In the lab, BiCl3 (phase not stated) shows a formation enthalpy of -379.1 kJ/mol (298 K). According to r²SCAN+D4, BiCl₃ (P2₁/m) has an E_f of -1.17 eV per atom.
At the r²SCAN+D4 level, BiCdO₂I (Amm2) shows an E_f of -1.18 eV per atom.
Experimentally, WC (hexagonal, P-6m2) has a formation enthalpy of -38.1 kJ/mol (298 K, error above 10%). According to PBE, WC (Pmma) has an E_f of 0.73 eV per atom.
According to r2SCAN, LiMn₂F₅ (I4̄2m) has an E_f of -2.53 eV per atom.